First-principles data

orthorhombic SrCa<sub>4</sub>Si<sub>2</sub> (space group Pnma) by r²SCAN -> magnetic moment 0.00 μB per atom
trigonal V<sub>2</sub>C<sub>18</sub>SbTe<sub>3</sub> (space group P-3m1) by r²SCAN (remark: the magnetic order is undecided) -> magnetic moment 0.09 μB per atom
orthorhombic La<sub>2</sub>MgO<sub>4</sub> (space group Pnma) by r²SCAN -> magnetic moment 0.00 μB per atom
monoclinic CaFe<sub>2</sub>ScN<sub>3</sub> (space group Cm) by r²SCAN -> magnetic moment 0.00 μB per atom
monoclinic NaAgBiSnO<sub>6</sub> (space group C2) by r²SCAN -> magnetic moment 0.00 μB per atom
orthorhombic MgAl<sub>2</sub>TeSe<sub>3</sub> (space group Pnma) by r²SCAN+rVV10 -> magnetic moment 0.00 μB per atom
GeS2 (space group Cc) by r²SCAN+rVV10 -> magnetic moment 0.00 μB per atom
Ca2La2O5 (space group P-3) by r²SCAN -> magnetic moment 0.00 μB per atom
tetragonal NaCoH<sub>4</sub> (space group P4/mmm) by r²SCAN -> magnetic moment 0.00 μB per atom
SrAl3Ge2 (space group P-6m2) by r²SCAN -> magnetic moment 0.00 μB per atom
tetragonal molybdenum monoxide (MoO) (space group I4/mmm) by r²SCAN -> magnetic moment 0.00 μB per atom
FeGeAs (space group Pmn21) by r²SCAN -> magnetic moment 0.00 μB per atom
tetragonal CaV<sub>4</sub>CoInSi (space group P4/mbm) by r²SCAN (remark: the magnetic order is undecided) -> magnetic moment 0.23 μB per atom
monoclinic Sr<sub>2</sub>TaP<sub>2</sub> (space group C2/m) by r²SCAN -> magnetic moment 0.00 μB per atom
rhombohedral Zn<sub>3</sub>GaN<sub>3</sub> (space group R3m) by r²SCAN -> magnetic moment 0.00 μB per atom
BaCa2LaMnFeNb2O12 (space group Cc) by r²SCANh -> magnetic moment 0.00 μB per atom
rhombohedral Sb<sub>2</sub>Po<sub>2</sub>Se (space group R-3m) by r²SCAN+D4 -> magnetic moment 0.00 μB per atom
orthorhombic FeNi<sub>2</sub>Bi (space group Amm2) by r²SCAN+rVV10 (remark: the magnetic order is undecided) -> magnetic moment 1.03 μB per atom
rhombohedral Ag<sub>2</sub>GaAlO<sub>4</sub> (space group R-3m) by r²SCAN -> magnetic moment 0.00 μB per atom
triclinic Cs<sub>12</sub>TiPb<sub>5</sub>Sn<sub>3</sub>S<sub>4</sub> (space group P1) by r²SCAN+rVV10 -> magnetic moment 0.00 μB per atom
orthorhombic YGeO<sub>3</sub> (space group Pnma) by r²SCAN -> magnetic moment 0.00 μB per atom
IrHfAg2O5 (space group P4_2/mcm) by r²SCAN -> magnetic moment 0.00 μB per atom
orthorhombic Sc<sub>2</sub>HfN (space group C222<sub>1</sub>) by r²SCAN (remark: the magnetic order is undecided) -> magnetic moment 0.38 μB per atom
orthorhombic Cu<sub>10</sub>W<sub>8</sub>O<sub>29</sub> (space group Fmm2) by HSE06 -> magnetic moment 0.00 μB per atom